Computed values

With DFT (r2SCAN), we obtain for monoclinic dibarium trisilicate [P21, monoclinic] (for T = 300 K) a lattice contribution to the thermal conductivity along a within one grain of size 100 nm of 1.0 W m⁻¹ K⁻¹, an intragrain lattice thermal conductivity along b for a grain size of 100 nm of 1.9 W m⁻¹ K⁻¹ and a lattice contribution to the thermal conductivity along c within one grain of size 100 nm of 1.1 W m⁻¹ K⁻¹.
Calculations on orthorhombic FeLi3Na2O4 [Pnnm, orthorhombic] (for T = 300 K) with r²SCAN+U yield a 100 × F_cubic/F_harmonic at classical thermal displacements of 21, a 100 × τ_4ph⁻¹/τ_total⁻¹ for heat-carrying modes of 16 and a wave-like tunneling share of κ_L in percent of 24.
With DFT (r2SCAN), we obtain for α-quartz SiO2 [P3221] (remark: signs depend on the cell's orientation) a piezoelectric coefficient e11 of 0.17 C/m² and a piezoelectric coefficient e14 of 0.05 C/m². In the lab, it shows a piezoelectric coefficient e14 of -0.0406 C/m² (quartz).
Calculations on rhombohedral BiInSe3 [R3m, rhombohedral] with r²SCAN and r²SCAN+rVV10 (remark: signs depend on the cell's orientation) yield an electro-optic coefficient r33 of -6.11 pm/V, an electro-optic coefficient r22 of 2.58 pm/V, an electro-optic coefficient r51 of 2.09 pm/V and an electro-optic coefficient r13 of 0.06 pm/V.
With r²SCAN+rVV10 and r²SCAN, we obtain for hexagonal potassium disulfide [P-62m, hexagonal] (remark: signs depend on the cell's orientation) a piezoelectric coefficient e11 of -0.05 C/m².
Calculations on AgAsO3 [R-3] with DFT (r2SCAN) yield a frequency ω of the strongest infrared-active mode of 497 cm^-1, an IR intensity of the most intense mode of 1369 km/mol, a summed IR intensity ΣI_IR of 3055 km/mol and a highest polar LO phonon frequency of 737 cm^-1.
Calculations on Ag2HgSiTe2Se2 [C2] with r²SCAN+rVV10 yield a Si–Se nearest-neighbor distance of 2.28 Å, a Si–Te nearest-neighbor distance of 2.55 Å, an Ag–Se nearest-neighbor distance of 2.59 Å and a Hg–Te nearest-neighbor distance of 2.78 Å.
With r²SCAN + SOC, we obtain for orthorhombic AgCu2PS4 [Pmn21, orthorhombic] an undoped thermopower at 900 K with ∇T along a of -193 uV/K, an intrinsic Seebeck coefficient along the b axis at 900 K of -93 uV/K and a Seebeck coefficient along c at zero doping and T = 900 K of -409 uV/K.